[DFT-r2SCAN] Ca3N2 (space group C2/m, monoclinic), (100)-oriented surface, d_slab = 12.1 Å: IP = 2.60 eV
[PET-MAD-S 1.6 (machine-learned potential)] tetragonal Cs2AgF4, (100)-oriented surface, d_slab = 11.1 Å: specific surface energy = 0.32 J/m2
[DFT-HSE06] VMo3Ge5Si3 (space group Pm, monoclinic), neutral silicon vacancy (next to 3 Ge, 4 Mo, 2 Si and 1 V), 24-site supercell, all Δμ = 0 relative to the elemental phases (remark: doubtful: it includes the strain energy of another functional's geometry): formation enthalpy = 4.06 eV
[vdW-DF3-opt2] Hf2NiC (space group Cmcm, orthorhombic), (001)-oriented surface, d_slab = 8.4 Å: work function φ = 3.97 eV
[GW (G0W0@r2SCAN)] Rb2Hg2SnI4 (space group I4/mmm), (101) surface, 6.3 Å film: computed lowest direct bandgap = 2.924 eV
[BEEF-vdW] Ti6CSb2 (space group Fm-3m), (101) surface, 19.1 Å film (remark: doubtful: it includes the strain energy of another functional's geometry): specific surface energy = 1.41 J/m2
[DFT-HSE06] Ca2CdSb2 (space group Pnma, orthorhombic), (010)-oriented surface, d_slab = 4.6 Å: IP = 4.35 eV
[DFT-HSE06] Mg2ScPd2 (space group P-3m1, trigonal), (10-11)-oriented surface, d_slab = 12.7 Å: density of states within about 0.2 eV of the Fermi energy = 0.470 states/eV per atom
[r2SCAN+SOC] ordered RhGa0.25Al0.75 (space group P4/mmm, tetragonal): density of states within about 0.4 eV of the Fermi energy = 0.341 states/eV per atom
[DFT-HSE06] Ir3Pt (space group C2/m, monoclinic), substitutional silver impurity at the platinum site, substitution level 1/9: density of states within about 0.4 eV of the Fermi energy = 0.772 states/eV per atom
[DFT-PBEsol] La2Au3Al4Ge (space group P-4m2): density of states within about 0.4 eV of the Fermi energy = 0.407 states/eV per atom
[HSE06+D3] ordered HfPtS1.5Se2.5 (space group Cm, monoclinic), freestanding sheet, 2-layer stack (remark: doubtful): IP = 5.93 eV
[DFT-HSE06] HfAlC2 (space group P4/mmm, tetragonal), (110)-oriented surface, d_slab = 11.3 Å: work function φ = 4.44 eV
[DFT-PBEsol] SrCoAsO6 (space group P312, trigonal): magnetic moment = 0.22 μB/atom
[DFT-PBEsol] SrMo6PS7 (space group P1), middle pair (remark: doubtful: the cell, or its vacuum, may be too small for this result): E(pair) − E(isolated defects) = -0.829 eV
[DFT-r2SCAN] ordered Hg0.25Zn0.75S (space group Pm, monoclinic): cell length a = 6.409 angstrom, lattice constant b = 3.875 angstrom, lattice constant c = 6.777 angstrom
[DFT-PBEsol] MgLa3Zn4 (space group R-3m, rhombohedral): softest optical mode frequency at q = 0 (negative if unstable) = 56.28 cm^-1
[PBEsol+D3] ordered Cd0.8Hg0.2Se0.2Te0.8 (space group I-4, tetragonal): formation enthalpy = -0.27 eV/atom
[DFT-r2SCAN] CoPt (space group P4/nmm), (100) surface, 10.7 Å film: magnetic moment = 1.20 μB/atom
[DFT-HSE06] Ta2WTiC4 (space group I-4m2, tetragonal), (100)-oriented surface, d_slab = 8.8 Å: computed electronic band gap = 0.00 eV
[DFT-r2SCAN] FeCo2Ni2 (space group R-3m, rhombohedral): density of states within about 0.2 eV of the Fermi energy = 0.804 states/eV per atom, spin polarisation in the vicinity of the Fermi level = -67.04 %, maximum atom-resolved spin moment = 2.879 Bohr magnetons
[DFT-r2SCAN] Ba2IrO4 (space group P4/mmm, tetragonal), neutral barium vacancy, 28-site supercell, all Δμ = 0 relative to the elemental phases (remark: not the ground state; doubtful): formation enthalpy = 6.56 eV
[DFT-r2SCAN] chalcopyrite CdSiP2, neutral antisite phosphorus on the silicon sublattice, periodic cell with 40 atoms: average outward breathing displacement of the defect's nearest neighbours = 0.026 angstrom, maximum atomic displacement in the host lattice = 0.027 angstrom
[DFT-HSE06] ZrIr2Pt (space group P4/mmm, tetragonal), neutral antisite platinum on the iridium sublattice, periodic cell with 32 atoms: density of states within about 0.4 eV of the Fermi energy = 0.364 states/eV per atom
[DFT-r2SCAN] WCo5Pt6 (space group Cmmm, orthorhombic): density of states within about 0.4 eV of the Fermi energy = 0.695 states/eV per atom, spin polarisation in the vicinity of the Fermi level = -39.47 %, maximum atom-resolved spin moment = 2.201 Bohr magnetons
[HISS] ordered Mg0.5Zn0.5Sn2O3 (space group Cm, monoclinic), freestanding sheet, 2-layer stack: computed lowest direct bandgap = 2.442 eV
[DD-r2SCANH] AlBr3 (space group C2/m, monoclinic): computed electronic band gap = 6.25 eV
[r2SCAN+SOC] Cd6S5Se (space group C2, monoclinic), neutral sulfur vacancy (site 1 of 3), 36-site supercell, all Δμ = 0 relative to the elemental phases (remark: doubtful: it includes the strain energy of another functional's geometry): formation enthalpy = 3.03 eV
[DFT-HSE06] SrZnCl4 (space group I41/a), (001) surface, 7.1 Å film: electron affinity = 2.62 eV
[PET-OMat-S (machine-learned potential)] ordered CaSe0.8Te0.2 (space group I4/m, tetragonal), neutral calcium vacancy (next to 4 Se and 2 Te), 30-site supercell, all Δμ = 0 relative to the elemental phases: formation enthalpy = 5.63 eV
[DFT-r2SCAN] V3CrAl2C2 (space group P3m1, trigonal), (11-20)-oriented surface, d_slab = 4.3 Å: density of states within about 0.2 eV of the Fermi energy = 0.477 states/eV per atom
[DFT-HSE06] TiPtCuAl (space group F-43m, cubic), (110)-oriented surface, d_slab = 10.8 Å: density of states within about 0.2 eV of the Fermi energy = 0.225 states/eV per atom